First-principles data

compound; space group; method; remark; formation energy from the elements [eV per atom]
VMoNbC3; Imm2; DFT-PBEsol; -; -0.35
AlInLi2Se4; I-4; hybrid DFT (HSE06); doubtful: it includes the strain energy of another functional's geometry; -1.13
AgPtTi4; P4/mmm; DFT (r2SCAN); -; -0.39
Cu2Eu2SiGe; P-6m2; SevenNet-0 (machine-learned potential); -; -0.48
Hf4Ga2CN; P-3m1; DFT-PBEsol; -; -1.02
Ti4N2PSe; P-6m2; hybrid DFT (HSE06); doubtful: it includes the strain energy of another functional's geometry; -1.50
Ti2TaVC4; P2/m; RPA@r2SCAN; doubtful: it includes the strain energy of another functional's geometry; -0.78
Hf3S3SeTe2; P31m; DFT (LDA); -; -1.33
AuSr2As; R3m; DFT (r2SCAN); -; -1.04
ScCu2Sn3; P6/mmm; hybrid DFT (HSE06); -; 0.13
ordered Mg0.6Zn0.4O; R-3m; revTPSS; doubtful: it includes the strain energy of another functional's geometry; -2.21
CdSn4Te5; I4/m; DFT (r2SCAN); -; -0.29